Au5Zn8 [I-43m], on the lattice of Cu5Zn8 by DFT (PBE) (remark: doubtful) => D(E) averaged from about 0.4 eV below to about 0.4 eV above E_F 0.159 states/eV per atom
Mg2HgTe3 [I-4m2] by PET-OMat-S (machine-learned potential) => lowest zone-center optical phonon frequency (negative if imaginary) 28.34 1/cm